Simulation summary

Calculations on PtPd2Ni3Si3 [Amm2] with WC yield a mean density of states in a window of roughly ±0.2 eV centred on E$_F$ of 0.252 states/eV per atom.
Calculations on tetragonal tantalum digermanide (TaGe$_2$) [I4/mmm] (uniaxially strained by +1% along [100]) with PET-OMat-S (machine-learned potential) yield an energy relative to the unstrained structure of 0.611 meV atom⁻¹ and a tension-positive uniaxial stress of 1.134 GPa.
With DFT-r2SCAN, we obtain for trigonal Hf1 Re1 S2 Se2 [P3m1] (remark: doubtful: it includes the strain energy of another functional's geometry) a formation enthalpy of -0.81 eV/atom.
Calculations on monoclinic Hf1 N5 Ti1 Zr3 [Cm] with PET-MAD-S 1.6 (machine-learned potential) yield a volume per atom of 11.6 Å³/atom.